[GGA-PBEsol] In2Ga3Al2Sb7 (R3m) (remark: without LO-TO splitting): highest zone-center phonon = 316 cm⁻¹
[MACE-MPA-0 (machine-learned potential)] Hf₂Ta₂CN₃ (No. 65) (remark: without LO-TO splitting): highest zone-center phonon = 605 cm⁻¹